Simulation summary

[r²SCAN] Pt5PdFe6 (Immm): cell volume per atom = 13.9 Å³/atom
[r²SCAN] Ca2Cu2O5 (Pna21): bulk-to-shear modulus ratio = 1.88, longitudinal acoustic velocity = 5.39 km s⁻¹, shear wave velocity = 3.00 km s⁻¹, average sound velocity = 3.35 km s⁻¹, Debye temperature θ_D = 425 K, minimum phonon thermal conductivity = 1.2 W/(m K)
[r²SCAN+rVV10] La2Sr4Sb3O2 (I4/mmm): minimum lanthanum–oxygen bond distance d_min = 2.31 Å, minimum strontium–oxygen bond distance d_min = 2.53 Å, minimum strontium–antimony bond distance d_min = 3.31 Å, minimum lanthanum–antimony bond distance d_min = 3.36 Å
[r²SCAN] Na3Y3TeS8 (R-3m): m_h (∥ ab) = 0.78 m_0, hole effective mass along [001] = 4.2 m_0